When 4H-ZnS (biaxial ε∥ = +2.4%, (0001) plane) is calculated with LDA, the energy difference ΔE with respect to the unstrained lattice is 10.77 meV per atom and the mean in-plane stress (negative in compression) is 3.671 GPa.
We ran PET-OMat-S (machine-learned potential) on baddeleyite-type TiO₂ in P2₁/c (biaxial ε∥ = -1.6%, (001) plane) and found that its energy difference ΔE with respect to the unstrained lattice is 6.158 meV per atom and its mean in-plane stress (negative in compression) is -6.418 GPa.
When zinc-blende GaSb in F-43m (+2.4% biaxial strain in the (110) plane) is calculated with r2SCAN, the energy difference ΔE with respect to the unstrained lattice is 11.16 meV per atom and the mean in-plane stress (negative in compression) is 2.549 GPa.
We ran SevenNet-l3i5 (machine-learned potential) on Al₆PAs₃Sb₂ in P3m1 (under biaxial strain of +1.6% in the (10-10) plane, other dimensions fixed) and found that its energy difference ΔE with respect to the unstrained lattice is 5.271 meV per atom and its mean in-plane stress (negative in compression) is 2.031 GPa.
We ran EAM (force field) on Co3Pd2Ni3 in Pm (+1% biaxial strain in the (001) plane) and found that its energy difference ΔE with respect to the unstrained lattice is 2.201 meV per atom and its mean in-plane stress (negative in compression) is 2.823 GPa.
We ran PET-MAD-S 1.6 (machine-learned potential) on ordered Ga₀.₅Al₀.₅N in R-3m (biaxial ε∥ = +1%, (0001) plane) and found that its energy difference ΔE with respect to the unstrained lattice is 3.623 meV per atom and its mean in-plane stress (negative in compression) is 6.515 GPa.
When ordered MoS₁.₂₅Se₀.₇₅ in P3m1 (under biaxial strain of +2% in the (0001) plane, other dimensions fixed) is calculated with PET-MAD-S 1.6+D3(BJ) (machine-learned potential), the energy difference ΔE with respect to the unstrained lattice is 10.74 meV per atom and the mean in-plane stress (negative in compression) is 4.302 GPa.
We ran PBEsol on Ba2SnTiO6 in Fm-3m (+2% uniaxial strain along [001], other dimensions held) and found that its energy difference ΔE with respect to the unstrained lattice is 4.236 meV per atom and its uniaxial stress (tension positive) is 5.270 GPa.
We ran PET-OMAD-S (machine-learned potential) on KSrHfBiO6 in F-43m (+2.25% biaxial strain in the (001) plane, other dimensions held) and found that its energy difference ΔE with respect to the unstrained lattice is 14.91 meV per atom and its mean in-plane stress (negative in compression) is 7.136 GPa.
We ran PBE on wurtzite AlSb in P63mc (+0.5% biaxial strain in the (0001) plane) and found that its energy difference ΔE with respect to the unstrained lattice is 0.504 meV per atom and its mean in-plane stress (negative in compression) is 0.558 GPa.
When zincblende CdTe in F-43m (-4.5% strain along [111], no Poisson relaxation) is calculated with LDA, the energy difference ΔE with respect to the unstrained lattice is 15.84 meV per atom and the uniaxial stress (tension positive) is -3.401 GPa.
We ran SevenNet-l3i5 (machine-learned potential) on ordered NbAs₀.₂₅P₀.₇₅ in Pmm2 (under uniaxial strain of +1.5% in the [010] direction) and found that its energy difference ΔE with respect to the unstrained lattice is 2.275 meV per atom and its uniaxial stress (tension positive) is 2.916 GPa.
When farringtonite Mg₃P₂O₈ (+4.5% shear deformation between [100] and [010]) is calculated with PET-MAD-S 1.6 (machine-learned potential), the energy difference ΔE with respect to the unstrained lattice is 3.011 meV per atom and the shear stress is 1.836 GPa.
We ran revPBE on NaSnN in P6₃mc (under uniaxial strain of -2% in the [0001] direction) and found that its energy difference ΔE with respect to the unstrained lattice is 2.111 meV per atom and its uniaxial stress (tension positive) is -1.651 GPa.
When MgMo4Al in C2/m (+1.2% biaxial strain in the (001) plane) is calculated with PET-OMat-S (machine-learned potential), the energy difference ΔE with respect to the unstrained lattice is 3.065 meV per atom and the mean in-plane stress (negative in compression) is 2.496 GPa.
When SnSi3O8 in C2/m (+2% uniaxial strain along [010]) is calculated with r2SCAN (remark: doubtful: it includes the strain energy of another functional's geometry), the energy difference ΔE with respect to the unstrained lattice is 9.084 meV per atom.